r²SCAN+rVV10 predicts that a surface Si atom (bonded to 2 O and C, and to O of the adsorbate; 1.5 Å below the adsorbate-free surface's top heavy atom) beside adsorbed atomic O on amorphous SiO2 with 4.1 Si-CH3 per nm² (coverage 0.69 per nm²) (remark: one small patch, and a learned potential made the glass; at best metastable, as a reacted form is lower; a bond of the surface opens) has a shortest Si-O bond distance of 1.60 angstrom, a d_max(Si–O) of 1.65 angstrom, a bond length d(Si-C) of 1.83 angstrom and a Si–O(ads) bond length of 1.69 angstrom.